Relaxed structures from a DFT study of these cases:
- H in place of one Ru atom in the top plane of the Ru(0001) surface; H sits at the side of the vacancy
- H in place of one Ru atom 2.1 Å below the Ru(0001) surface; H sits at the side of the vacancy
- H in place of one Ru atom 4.2 Å below the Ru(0001) surface; H sits at the side of the vacancy

They can include metastable forms, forms that only their symmetry keeps from distorting, and reference structures, such as a clean host or a free molecule. Many lattices were held, and may come from another functional. Learned potentials proposed many of the starting structures, and made any amorphous part.

A slab (1 H and 53 Ru atoms), relaxed in rev-vdW-DF2 with the first 18 atoms held:
54
Lattice="8.127 0 0 -4.0635 7.0382 0 0 0 24.2" pbc="T T F"
Ru 0 1.564 5.5
Ru 2.709 1.564 5.5
Ru 5.418 1.564 5.5
Ru -1.355 3.91 5.5
Ru 1.354 3.91 5.5
Ru 4.064 3.91 5.5
Ru -2.709 6.256 5.5
Ru 0 6.256 5.5
Ru 2.709 6.256 5.5
Ru 1.355 0.782 7.637
Ru 4.064 0.782 7.637
Ru 6.772 0.782 7.637
Ru 0 3.128 7.637
Ru 2.709 3.128 7.637
Ru 5.418 3.128 7.637
Ru -1.355 5.474 7.637
Ru 1.355 5.474 7.637
Ru 4.064 5.474 7.637
Ru 0 1.564 9.766
Ru 2.707 1.563 9.765
Ru 5.417 1.564 9.751
Ru -1.355 3.91 9.752
Ru 1.353 3.907 9.755
Ru 4.063 3.909 9.751
Ru -2.709 6.255 9.766
Ru -0.003 6.256 9.755
Ru 2.709 6.256 9.754
Ru 1.35 0.779 11.928
Ru 4.07 0.782 11.919
Ru 6.762 0.783 11.913
Ru -0.008 3.13 11.921
Ru 2.712 3.132 11.919
Ru 5.412 3.125 11.93
Ru -1.356 5.466 11.921
Ru 1.354 5.473 11.929
Ru 4.06 5.464 11.913
Ru 1.351 3.908 14.048
Ru -0.002 6.252 14.048
Ru -0.005 1.562 14.058
Ru 2.71 1.563 14.051
Ru 5.418 1.596 14.067
Ru -1.385 3.891 14.053
Ru 4.092 3.893 14.067
Ru -2.712 6.251 14.058
Ru 2.705 6.253 14.056
Ru 4.047 0.729 16.089
Ru 6.785 0.728 16.098
Ru 1.349 0.777 16.118
Ru 0.059 3.115 16.122
Ru 2.656 3.138 16.089
Ru -1.335 5.529 16.122
Ru 1.354 5.472 16.094
Ru 4.025 5.51 16.098
H -1.203 3.995 17.066

A slab (1 H and 53 Ru atoms), relaxed in rev-vdW-DF2 with the first 18 atoms held:
54
Lattice="8.127 0 0 -4.0635 7.0382 0 0 0 24.2" pbc="T T F"
Ru 0 1.564 5.5
Ru 2.709 1.564 5.5
Ru 5.418 1.564 5.5
Ru -1.355 3.91 5.5
Ru 1.354 3.91 5.5
Ru 4.064 3.91 5.5
Ru -2.709 6.256 5.5
Ru 0 6.256 5.5
Ru 2.709 6.256 5.5
Ru 1.355 0.782 7.637
Ru 4.064 0.782 7.637
Ru 6.772 0.782 7.637
Ru 0 3.128 7.637
Ru 2.709 3.128 7.637
Ru 5.418 3.128 7.637
Ru -1.355 5.474 7.637
Ru 1.355 5.474 7.637
Ru 4.064 5.474 7.637
Ru 0.002 1.564 9.765
Ru 2.71 1.565 9.767
Ru 5.417 1.565 9.752
Ru -1.356 3.91 9.752
Ru 1.355 3.909 9.754
Ru 4.063 3.909 9.752
Ru -2.708 6.258 9.766
Ru -0.001 6.257 9.754
Ru 2.711 6.257 9.753
Ru 1.356 0.784 11.93
Ru 4.071 0.784 11.92
Ru 6.767 0.789 11.919
Ru -0.007 3.134 11.914
Ru 2.714 3.134 11.92
Ru 5.42 3.13 11.928
Ru -1.354 5.466 11.914
Ru 1.358 5.477 11.923
Ru 4.066 5.467 11.919
Ru 1.356 3.917 14.042
Ru 0.006 6.254 14.043
Ru 2.711 6.258 14.046
Ru 0 1.572 14.056
Ru 2.714 1.567 14.064
Ru 5.421 1.597 14.059
Ru -1.384 3.894 14.078
Ru 4.093 3.897 14.06
Ru -2.703 6.254 14.056
Ru 4.049 0.746 16.122
Ru 6.797 0.729 16.094
Ru 1.348 0.779 16.125
Ru 0.066 3.146 16.093
Ru 2.671 3.134 16.123
Ru -1.306 5.523 16.093
Ru 1.366 5.48 16.084
Ru 4.029 5.523 16.094
H 4.103 2.368 16.936

A slab (1 H and 53 Ru atoms), relaxed in rev-vdW-DF2 with the first 18 atoms held:
54
Lattice="8.127 0 0 -4.0635 7.0382 0 0 0 24.2" pbc="T T F"
Ru 0 1.564 5.5
Ru 2.709 1.564 5.5
Ru 5.418 1.564 5.5
Ru -1.355 3.91 5.5
Ru 1.354 3.91 5.5
Ru 4.064 3.91 5.5
Ru -2.709 6.256 5.5
Ru 0 6.256 5.5
Ru 2.709 6.256 5.5
Ru 1.355 0.782 7.637
Ru 4.064 0.782 7.637
Ru 6.772 0.782 7.637
Ru 0 3.128 7.637
Ru 2.709 3.128 7.637
Ru 5.418 3.128 7.637
Ru -1.355 5.474 7.637
Ru 1.355 5.474 7.637
Ru 4.064 5.474 7.637
Ru 0 1.564 9.749
Ru 2.708 1.563 9.749
Ru -1.355 3.91 9.749
Ru 4.063 3.911 9.749
Ru -2.709 6.256 9.745
Ru -0.001 6.256 9.749
Ru 2.709 6.256 9.749
Ru 5.418 1.564 9.782
Ru 1.354 3.91 9.758
Ru 1.354 0.779 11.918
Ru 4.054 0.776 11.922
Ru 6.782 0.776 11.921
Ru -0.003 3.127 11.916
Ru 2.71 3.127 11.916
Ru 5.417 3.138 11.922
Ru -1.357 5.475 11.919
Ru 1.354 5.477 11.916
Ru 4.065 5.475 11.919
H 5.417 1.564 12.908
Ru 0.018 1.567 14.054
Ru 2.689 1.567 14.054
Ru -1.344 3.925 14.054
Ru 1.353 3.91 14.053
Ru 4.051 3.925 14.054
Ru -0.008 6.239 14.055
Ru 2.715 6.238 14.054
Ru -2.71 6.256 14.069
Ru 4.091 0.799 16.029
Ru 6.741 0.799 16.027
Ru 5.416 3.095 16.029
Ru 1.353 0.787 16.125
Ru 0.007 3.133 16.097
Ru 2.698 3.133 16.096
Ru -1.352 5.472 16.125
Ru 1.354 5.464 16.097
Ru 4.058 5.472 16.125

A slab (1 H and 53 Ru atoms), relaxed in rev-vdW-DF2 with the first 18 atoms held:
54
Lattice="8.127 0 0 -4.0635 7.0382 0 0 0 24.2" pbc="T T F"
Ru 0 1.564 5.5
Ru 2.709 1.564 5.5
Ru 5.418 1.564 5.5
Ru -1.355 3.91 5.5
Ru 1.354 3.91 5.5
Ru 4.064 3.91 5.5
Ru -2.709 6.256 5.5
Ru 0 6.256 5.5
Ru 2.709 6.256 5.5
Ru 1.355 0.782 7.637
Ru 4.064 0.782 7.637
Ru 6.772 0.782 7.637
Ru 0 3.128 7.637
Ru 2.709 3.128 7.637
Ru 5.418 3.128 7.637
Ru -1.355 5.474 7.637
Ru 1.355 5.474 7.637
Ru 4.064 5.474 7.637
Ru -2.709 6.256 9.745
Ru -0.003 1.562 9.752
Ru 2.712 1.562 9.752
Ru 5.418 1.564 9.782
Ru -1.358 3.908 9.752
Ru 1.355 3.91 9.756
Ru 4.067 3.908 9.752
Ru 0 6.26 9.752
Ru 2.71 6.26 9.752
Ru 1.355 0.775 11.909
Ru 4.082 0.792 11.924
Ru 6.755 0.792 11.924
Ru -0.003 3.126 11.911
Ru 2.712 3.126 11.911
Ru 5.418 3.106 11.924
Ru -1.36 5.477 11.909
Ru 1.355 5.478 11.911
Ru 4.07 5.477 11.908
Ru 0.022 1.565 14.04
Ru 2.69 1.565 14.04
Ru -1.341 3.926 14.04
Ru 1.355 3.909 14.048
Ru 4.052 3.926 14.04
Ru -0.007 6.237 14.04
Ru 2.719 6.236 14.04
Ru -2.708 6.255 14.058
H 5.42 1.562 15.102
Ru 1.356 0.792 16.109
Ru 4.052 0.774 16.055
Ru 6.787 0.774 16.055
Ru 0.012 3.133 16.092
Ru 2.7 3.133 16.091
Ru 5.419 3.142 16.055
Ru -1.343 5.467 16.108
Ru 1.356 5.461 16.092
Ru 4.055 5.468 16.109

A slab (1 H and 53 Ru atoms), relaxed in rev-vdW-DF2 with the first 18 atoms held:
54
Lattice="8.127 0 0 -4.0635 7.0382 0 0 0 24.2" pbc="T T F"
Ru 0 1.564 5.5
Ru 2.709 1.564 5.5
Ru 5.418 1.564 5.5
Ru -1.355 3.91 5.5
Ru 1.354 3.91 5.5
Ru 4.064 3.91 5.5
Ru -2.709 6.256 5.5
Ru 0 6.256 5.5
Ru 2.709 6.256 5.5
Ru 1.355 0.782 7.637
Ru 4.064 0.782 7.637
Ru 6.772 0.782 7.637
Ru 0 3.128 7.637
Ru 2.709 3.128 7.637
Ru 5.418 3.128 7.637
Ru -1.355 5.474 7.637
Ru 1.355 5.474 7.637
Ru 4.064 5.474 7.637
Ru 0.007 1.567 9.749
Ru 5.43 1.557 9.733
Ru -0.004 6.249 9.75
Ru 2.71 6.247 9.749
Ru -2.704 6.253 9.747
Ru 2.705 1.587 9.757
Ru -1.351 3.916 9.75
Ru 1.37 3.9 9.752
Ru 4.041 3.901 9.756
H 3.721 2.543 11.203
Ru 1.336 0.755 11.915
Ru 4.08 0.759 11.92
Ru 6.776 0.779 11.914
Ru -0.011 3.123 11.912
Ru 5.445 3.123 11.92
Ru -1.355 5.473 11.917
Ru 1.353 5.484 11.911
Ru 4.076 5.501 11.915
Ru 0.009 1.561 14.041
Ru 2.709 1.592 14.044
Ru 5.423 1.558 14.047
Ru -1.347 3.909 14.047
Ru 1.395 3.884 14.03
Ru 4.037 3.892 14.043
Ru 0.002 6.247 14.047
Ru 2.714 6.246 14.042
Ru -2.699 6.247 14.052
Ru 1.376 0.781 16.093
Ru 4.057 0.781 16.093
Ru 6.778 0.776 16.097
Ru 0.02 3.13 16.089
Ru 2.715 3.122 16.1
Ru 5.413 3.13 16.093
Ru -1.347 5.466 16.102
Ru 1.359 5.452 16.089
Ru 4.072 5.452 16.093

A slab (1 H and 53 Ru atoms), relaxed in rev-vdW-DF2 with the first 18 atoms held:
54
Lattice="8.127 0 0 -4.0635 7.0382 0 0 0 24.2" pbc="T T F"
Ru 0 1.564 5.5
Ru 2.709 1.564 5.5
Ru 5.418 1.564 5.5
Ru -1.355 3.91 5.5
Ru 1.354 3.91 5.5
Ru 4.064 3.91 5.5
Ru -2.709 6.256 5.5
Ru 0 6.256 5.5
Ru 2.709 6.256 5.5
Ru 1.355 0.782 7.637
Ru 4.064 0.782 7.637
Ru 6.772 0.782 7.637
Ru 0 3.128 7.637
Ru 2.709 3.128 7.637
Ru 5.418 3.128 7.637
Ru -1.355 5.474 7.637
Ru 1.355 5.474 7.637
Ru 4.064 5.474 7.637
Ru 5.413 1.559 9.745
Ru -1.354 3.911 9.749
Ru 4.031 3.89 9.744
Ru -0.008 6.249 9.749
Ru -2.707 6.253 9.749
Ru 2.704 6.252 9.745
Ru 0.008 1.567 9.75
Ru 2.705 1.583 9.752
Ru 1.37 3.895 9.751
H 3.703 3.698 11.584
Ru 1.355 0.774 11.913
Ru 4.081 0.755 11.917
Ru 6.773 0.779 11.914
Ru -0.003 3.126 11.914
Ru 5.46 3.103 11.921
Ru -1.359 5.467 11.918
Ru 1.345 5.495 11.916
Ru 4.067 5.517 11.921
Ru 0.01 1.564 14.042
Ru 2.713 1.594 14.041
Ru 5.419 1.556 14.048
Ru 1.388 3.888 14.04
Ru 4.034 3.886 14.05
Ru 2.708 6.251 14.048
Ru -1.349 3.908 14.051
Ru -0.004 6.246 14.053
Ru -2.702 6.252 14.051
Ru 1.371 0.78 16.093
Ru 4.054 0.782 16.095
Ru 6.779 0.778 16.1
Ru 0.014 3.133 16.093
Ru 2.712 3.122 16.102
Ru 5.412 3.133 16.096
Ru -1.352 5.468 16.103
Ru 1.357 5.455 16.095
Ru 4.071 5.456 16.095
